DFT results

compound & symmetry & theory & remark & result \\
\hline
MgB$_{7}$(011) contacted by W$_{2}$C(010) & - & r2SCAN+rVV10 with HSE06 band edges & this method failed a lab check: a barrier's change between two metals on one substrate & Schottky barrier Φ$_{n}$ 0.882 eV; Schottky barrier Φ$_{p}$ 1.27 eV \\
LiZnN(110)/rhombohedral BaTiO$_{3}$(11-20) interface & - & r2SCAN+rVV10 & - & W$_{sep}$ 1.24 J/m2; shortest interatomic distance across the interface 1.81 Å; interfacial dipole energy 0.398 eV \\
triclinic HfZrO$_{4}$(101) [baddeleyite (-101)] contacted by Al(111) & - & r2SCAN+rVV10 with HSE06 band edges & this method failed a lab check: a barrier's change between two metals on one substrate & Schottky barrier Φ$_{n}$ 1.05 eV; Schottky barrier Φ$_{p}$ 4.32 eV \\
BP(100)/LaOF(001), lattice match 2 & - & r2SCAN+rVV10 with HSE06 band edges & - & barrier height for holes going from BP to LaOF 3.50 eV; barrier height for electrons going from LaOF to BP -0.943 eV \\
In$_{2}$O$_{3}$(110)/SrMg$_{2}$As$_{2}$(10-11) & - & r2SCAN+rVV10 with HSE06 band edges & - & barrier height for holes going from In$_{2}$O$_{3}$ to SrMg$_{2}$As$_{2}$ -2.59 eV; barrier height for electrons going from SrMg$_{2}$As$_{2}$ to In$_{2}$O$_{3}$ -1.85 eV \\
CaTiO$_{3}$(010)/SnO(001) & - & r2SCAN+rVV10 with HSE06 band edges & - & barrier height for holes going from CaTiO$_{3}$ to SnO -2.32 eV; barrier height for electrons going from SnO to CaTiO$_{3}$ 1.36 eV \\
P-3m1 Pr2O3(0001) on F-43m ZnS(111)A & - & r2SCAN+rVV10 & - & W$_{sep}$ 1.14 J/m2; shortest interatomic distance across the interface 2.05 Å; interfacial dipole energy -0.715 eV \\
YZr5N6 & P-3m1 & r2SCAN & - & driving force (−ΔE) for reaction with solid copper 0.00 eV per Cu atom; relative mass increase Δm/m$_{0}$ for the first Cu uptake step 0.0 % \\
YNiSb(110)/CuGaS$_{2}$(110) & - & r2SCAN+rVV10 with HSE06 band edges & - & barrier height for holes going from YNiSb to CuGaS$_{2}$ 0.914 eV; barrier height for electrons going from CuGaS$_{2}$ to YNiSb -0.869 eV \\
tetragonal YSi$_{2}$(001)/Sr$_{3}$Sn$_{2}$O$_{7}$(100) interface & - & r2SCAN+rVV10 & - & shortest interatomic distance across the interface 1.84 Å; interfacial dipole energy 3.44 eV \\
Sc$_{2}$Se$_{3}$(001) contacted by tetragonal YSi$_{2}$(001) & - & r2SCAN+rVV10 with HSE06 band edges & this method failed a lab check: a barrier's change between two metals on one substrate & Schottky barrier Φ$_{n}$ 0.322 eV; Schottky barrier Φ$_{p}$ 0.928 eV \\
Te$_{2}$O$_{5}$(001) contacted by YH$_{2}$(111) & - & r2SCAN+rVV10 with HSE06 band edges & this method failed a lab check: a barrier's change between two metals on one substrate & Schottky barrier Φ$_{n}$ 0.679 eV; Schottky barrier Φ$_{p}$ 2.66 eV \\
YIr$_{2}$(110)/ScAlO$_{3}$(001) interface & - & r2SCAN+rVV10 & - & shortest interatomic distance across the interface 2.08 Å; interfacial dipole energy 0.726 eV \\
Fm-3m Al(100) on P-3m1 Pd3P2S8(0001) & - & r2SCAN+rVV10 with HSE06 band edges & this method failed a lab check: a barrier's change between two metals on one substrate & Schottky barrier Φ$_{n}$ 0.488 eV; Schottky barrier Φ$_{p}$ 2.04 eV \\
PtSb(10-10)/BaWO$_{4}$(001) interface & - & r2SCAN+rVV10 & - & shortest interatomic distance across the interface 2.79 Å; interfacial dipole energy 0.170 eV \\
ScSi(010)/Cu$_{3}$NbS$_{4}$(110) interface & - & r2SCAN+rVV10 & - & shortest interatomic distance across the interface 2.32 Å; interfacial dipole energy -3.28 eV \\